Computed values

ordered Ga$_{0.75}$Al$_{0.25}$P$_{0.5}$Sb$_{0.125}$As$_{0.375}$ [Cm] by OFR2 (remark: doubtful: it includes the strain energy of another functional's geometry) -> energy of mixing from Ga3AlP2Sb2 and Ga3AlP2As2 in the Pm structure 11.45 meV/atom